Calculated properties

At the DFT (PBEsol) level, the Ruddlesden-Popper phase Sr4Zr3O10 (P21/c phase, (001) film, biaxial strain of -2%) (remark: not checked against measurements; the Ruddlesden-Popper cell can't hold tilts that may lower it) shows a frequency of the lowest optical mode at Γ in the 34-atom cell without LO-TO splitting of 68 cm-1 and a frequency of the hardest optical Γ mode in the 34-atom cell with no LO-TO correction of 799 cm-1. At the r2SCAN with HSE06 band edges level, Ag at an interstitial site in corundum-type gallium sesquioxide (remark: a lower state may be missing; a charge may not be stable; the carriers may be the host's own; the guest may have taken a host atom's site) shows a maximum stable charge state, q_max of 5 e. At the PBEsol (partly with r2SCAN force constants) + T-matrix level, Gd on the C site in 4H-carborundum (4H phase, Gd displaced from the quasi-cubic C site on relaxation, +2 charge state with 1 unpaired spin) (remark: not checked against measurements; the defect's scattering is probably a little low; a charged defect's resonance can depend on the cell's size; leaves out scattering by the defect's spin or reorientation; from a small supercell, whose images affect the defect strongly; rough, as its distortion may be an artifact of one k-point) shows a lowest phonon scattering resonance frequency (sharp or broad) from phase-shift analysis of 1.7 THz. According to DFT (r2SCAN), Ga_i in Si-rich a-SiN:H with 13 at.% H (total charge +1, EF halfway between the band edges, sample mean over cells with the metal at each cell's lowest-energy site) (remark: not checked against measurements; the glass is a bond-switching model) has a solution energy relative to bulk Ga of 1.39 eV and a solution energy relative to an isolated Ga atom of -1.45 eV. According to HSE06 ΔSCF on r2SCAN geometries, a Ga atom (with a share of the trapped electrons; neighbours O at 1.98, 1.98 and 2.12 Å; nearest metal Ga at 3.11 Å; 2.49 Å from the defect) at interstitial H (charge -1; as a hydroxyl; nearest metals Zn at 2.5 Å, Ga at 2.5 Å, Zn at 2.6 Å, Ga at 2.7 Å and Zn at 2.8 Å) in amorphous ternary oxide containing gallium and zinc in a mole ratio of 1 to 2 (remark: not checked against measurements; a learned potential made the glass; it may ionize in a larger cell; metals trap two of the electrons, and in HSE06 such forms are almost never as stable as charge +1; without the cell's charged background, about 0.2 eV higher per unit of positive charge) has a Ga 2p binding energy relative to the average for gallium in the defect-free film of -1.25 eV. According to r2SCAN + T-matrix and Boltzmann transport, Pb on the Ga site in GaN (gallium mononitride) (q = -1, defect density 1×10²⁰ cm⁻³, without phonon-carrier scattering, orientational average) (remark: this method missed its lab check on dopants that give free carriers; the defect's scattering is probably a little low) has a relative decrease in lattice thermal conductivity κL at room temperature of 69 % and an additional thermal resistivity at room temperature of 9.2 m K/kW. According to rev-vdW-DF2, the reaction Al(N(CH3)2)(iPr-amd)* → Al(N(CH3)2)* + iPr-amd* on Al-terminated NiAl(100) (iPr-amd: N,N'-diisopropylacetamidinate) (remark: this method missed its lab check) has a barrier height from the adsorbed reactant to the transition state of 0.55 eV. At the hybrid DFT (HSE06) level, Ga on the Al site next to an O vacancy defect in α-aluminum(III) oxide (charge +1, spin 1/2, about C1 symmetry, nucleus: O with 3 Al at 1.84 to 1.97 Å and 1 Ga at 1.90 Å, 1.9 Å from the atom with the most spin) (remark: this charge is never the stable one) shows an oxygen-17 hyperfine interaction tensor eigenvalue closest to zero of -13.9 MHz, a principal component of A(¹⁷O) with the second-largest magnitude of -14.0 MHz, a ¹⁷O principal hyperfine coupling constant (largest in magnitude) of -30.1 MHz and a core spin-polarisation contribution to A_iso(¹⁷O) of 4.04 MHz. According to ωB97M-V/SMD//B3LYP-D4, the wet-chemical oxidation of SiGe by aqueous H2O2 as modeled at the Ge-Ge bond of the Ge(GeH3)(SiH3)(OH)-GeH3 cluster (3 additional explicit water molecules, 1 M etchant, single-step oxidation) (remark: this method missed its lab check) has a ΔE_elec of the reactant complex vs. separated reactants of -39.4 kJ mol⁻¹, an electronic energy of the transition state relative to the separated reactants (2 Ge-O bonds form, Ge-Ge breaks and O-O breaks) of 96.5 kJ/mol and an electronic energy change from the isolated reactants to the product complex of -409.2 kJ mol⁻¹. According to RPBE ΔSCF on r2SCAN+rVV10 geometries, an O atom (in OH; bonded to H, and to Pt of the surface) of reacted acetic acid (split into C2H3O (on O and Pt) and OH (on Pt)) on (2×2)-O_fcc/Pt(111) at θ_O = 0.25 (0.94 nm⁻² coverage) (remark: not checked against measurements; other products may be lower) has an O 1s BE shift (adsorbate-free surface WF added, ref. O bound to H and C in AcOH gas) of -5.03 eV. At the DFT (r2SCAN) level, a Zn atom (bonded to 4 O; 2.63 Å from the defect) at an O vacancy (charge 0; the missing O was bonded to 1 In, 1 Ga and 1 Zn; nearest metals In at 1.8 Å, Ga at 2.5 Å, Zn at 2.6 Å, Zn at 2.7 Å and In at 3.3 Å) in amorphous In-Ga-Zn-O (In:Ga:Zn = 3:2:1) (remark: such values missed their lab check; a learned potential made the glass; it may ionize in a larger cell) shows a ⁶⁷Zn C_Q of -20.3 MHz and an electric-field-gradient (EFG) asymmetry η of 0.34. At the DFT (r2SCAN) level, Ga on the Ti site in Ti2CN (I41/amd, tetragonal) (alloy with an ordered atomic arrangement) shows a Bader charge on Ga of 1.59 e, a magnetic moment on the Ga atom of 0 μ_B, a defect relaxation volume of 0.7 Å³, a shortest Ga-C interatomic distance of 2.12 Å and a shortest Ga-N interatomic distance of 2.17 Å. At the r2SCAN+rVV10 level, the band of the symmetric N-C stretch of CH3 bonded to N (the higher in wavenumber of 2 such; 3 modes per cell) at the reacting site after the step Hf(NMe2)4 → Hf(NMe2)3* + NMe2* on uncovered AlN(10-10) (computational cell 0.9 nm² in area) (remark: the product may have lower forms) shows an intensity-weighted mean harmonic frequency of 949 cm-1 and a harmonic frequency of the deuterated isotopologue (D replacing H) of 826 cm-1. According to LAK on r2SCAN geometries, a Zn atom (neighbours O at 1.87, 1.91, 1.95 and 2.31 Å; nearest metal Zn at 2.59 Å; 4.52 Å from the defect) at an O vacancy holding one H (charge 0; as H on metal; the missing O was bonded to 5 Zn; nearest metals Zn at 2.0 Å, Zn at 2.2 Å, Zn at 2.2 Å, Zn at 2.4 Å and Zn at 2.5 Å) in amorphous ternary oxide containing gallium and zinc in a mole ratio of 1 to 5 (remark: not checked against measurements; a learned potential made the glass; it may ionize in a larger cell; the isotropic part lacks core polarization; this form is never the stable one in HSE06) has a ⁶⁷Zn isotropic hf coupling of 19.6 MHz, a smallest-magnitude principal value of the ⁶⁷Zn hyperfine tensor of 18.7 MHz, a principal ⁶⁷Zn HFCC (middle in magnitude) of 19.3 MHz and a ⁶⁷Zn hyperfine principal value (largest in magnitude) of 20.8 MHz. At the DFT (r2SCAN) level, an O atom (bonded to 4 In; 2.92 Å from the defect) at an O vacancy (charge +2; the missing O was bonded to 3 In; nearest metals In at 1.9 Å, In at 2.1 Å, In at 3.0 Å, In at 3.6 Å and In at 3.7 Å) in amorphous ternary oxide containing indium and zinc in a mole ratio of 5 to 1 (remark: such values missed their lab check; a learned potential made the glass; includes a lasting rearrangement of the glass) shows a ¹⁷O quadrupole coupling C_Q (eQV_zz/h) of 1.84 MHz and an electric-field-gradient (EFG) asymmetry η of 0.22. According to HSE06+D3(BJ)//r2SCAN+rVV10, a 2-atom Mg cluster adsorbed on Si(111) whose top Si atoms each carry one CH3 (before reaction with the surface) (remark: the same calculation in r2SCAN+rVV10 missed its lab check) has a relative energy of the upright or heaped isomer with respect to the flat-lying isomer of 0.20 eV.